[self-consistent phonons (a learned potential corrected by r2SCAN, on DFT's structure as the potential relaxed it when warm)] hexagonal zirconium iron silicide ZrFe3Si2 (P6/mmm), temperature: 300: minimum static SCPH frequency in the supercell at 300 K with a machine-learned potential corrected to r2SCAN = 70 cm^-1, static frequency of the softest cell-doubling mode at 300 K (SCPH, r2SCAN-corrected potential) = 81 cm^-1, static frequency of the lowest Γ-point optical phonon at 300 K from SCPH with an r2SCAN-corrected potential = 93 cm^-1, SCPH anharmonicity parameter σ at T = 300 K with quantum nuclear motion, using an interatomic potential corrected to the r2SCAN level = 0.13, SCPH atomic volume at 300 K using an r2SCAN-corrected potential = 13.68 Å³/atom, vibrational contribution to the free energy at 300 K by SCPH with an interatomic potential corrected to the r2SCAN level = 12.2 meV/atom
[self-consistent phonons (a learned potential corrected by r2SCAN, on DFT's structure as the potential relaxed it when warm)] hexagonal Ti-Rh-In compound Ti3Rh2In3 (P-62m), temperature: 300: minimum static SCPH frequency in the supercell at 300 K with a machine-learned potential corrected to r2SCAN = 47 cm^-1, static frequency of the softest cell-doubling mode at 300 K (SCPH, r2SCAN-corrected potential) = 57 cm^-1, static frequency of the lowest Γ-point optical phonon at 300 K from SCPH with an r2SCAN-corrected potential = 76 cm^-1, SCPH anharmonicity parameter σ at T = 300 K with quantum nuclear motion, using an interatomic potential corrected to the r2SCAN level = 0.18, SCPH atomic volume at 300 K using an r2SCAN-corrected potential = 17.79 Å³/atom, vibrational contribution to the free energy at 300 K by SCPH with an interatomic potential corrected to the r2SCAN level = -26.4 meV/atom
[self-consistent phonons (a learned potential corrected by r2SCAN+rVV10, on DFT's structure as the potential relaxed it when warm)] orthorhombic Si2CN4 (Aea2), temperature: 300: minimum static SCPH frequency in the supercell at 300 K with a machine-learned potential corrected to r2SCAN = -42 cm^-1, static frequency of the softest cell-doubling mode at 300 K (SCPH, r2SCAN-corrected potential) = -42 cm^-1, static frequency of the lowest Γ-point optical phonon at 300 K from SCPH with an r2SCAN-corrected potential = 96 cm^-1, SCPH static frequency of the lowest Γ-point optical mode (if polar) at 300 K with an r2SCAN-corrected MLIP = 96 cm^-1, SCPH anharmonicity parameter σ at T = 300 K with quantum nuclear motion, using an interatomic potential corrected to the r2SCAN level = 0.24, SCPH atomic volume at 300 K using an r2SCAN-corrected potential = 13.14 Å³/atom